Au1 Br1 O2 Sr2 (R3̄m, #166) | MACE-MPA-0 (machine-learned potential) | bulk modulus 43 GPa
Al7 Sb1 (P6̄m2, #187) | MACE-MPA-0 (machine-learned potential) | bulk modulus 67 GPa
Al1 As2 Ga2 In1 N2 (Cm, #8) | SevenNet-0 (machine-learned potential) (remark: doubtful: it relaxed to a cell whose proportions differ from the given one's by over 8%) | bulk modulus 60 GPa
Hf2 Ni1 W1 (P4/mmm, #123) | PBEsol | bulk modulus 171 GPa
Se2 Te2 Ti1 Zr1 (P2/m, #10) | rVV10 | bulk modulus 33 GPa
La2P (Pnnm) | HSE12s | bulk modulus 40 GPa
In3 N1 P2 (Imm2, #44) | PBEsol | bulk modulus 82 GPa
Se1 Te2 Zn3 (I4̄m2, #119) | LDA | bulk modulus 65 GPa
CsClF2 (Pnnm) | PBEsol | bulk modulus 12 GPa
Sc3CSn (Pm-3m) | PBEsol | bulk modulus 109 GPa
Al1 La1 Li1 Zn2 (Imm2, #44) | PBEsol | bulk modulus 57 GPa
Ag1 Cu3 Mg1 Sn1 (R3m, #160) | PET-OMAD-S (machine-learned potential) | bulk modulus 99 GPa
Al1 C1 Ta1 Zr1 (P6₃mc, #186) | PBEsol | bulk modulus 168 GPa
Mn2P (I4/mcm) | PBEsol | bulk modulus 267 GPa
Cs4 I5 Tl1 (I4, #79) | PBEsol | bulk modulus 10 GPa
LiYPdSn (F-43m) | PBEsol | bulk modulus 93 GPa
C5 Nb2 Ru1 W2 (P3m1, #156) | PET-OMat-S (machine-learned potential) | bulk modulus 312 GPa
Au1 In1 Te2 (I4̄2d, #122) | PET-OMat-S (machine-learned potential) | bulk modulus 42 GPa
SrCaTi2N4 (P4mm) | PBEsol | bulk modulus 137 GPa
Rh1 Si2 (Fm3̄m, #225) | PET-OMat-S (machine-learned potential) | bulk modulus 158 GPa
Mo1 Ru2 Ta4 W1 (Amm2, #38) | PBEsol | bulk modulus 268 GPa
B1 C1 Ni4 (P4/mmm, #123) | HSE06 | bulk modulus 268 GPa
ordered TaGe₀.₅Si₁.₅ (P4/nmm, #129) | PBEsol | bulk modulus 186 GPa
Au1 Cu1 Rb2 Se2 (C2/m, #12) | PBEsol | bulk modulus 17 GPa